DFT results

hydroxylated α-Al$_2$O$_3$(0001) surface with 15.3 bridging OH groups per nm², band of the Al-O stretch of OH bonded to two Al (mixed with the motion of the slab's own bonds; 3 modes per cell) at the reacting site after the step O-H* + HfI4 → O-HfI3* + HI, 1.4 nm² surface cell; rev-vdW-DF2 (remark: the product may have lower forms); mean length of the stretching bonds: 1.817 Å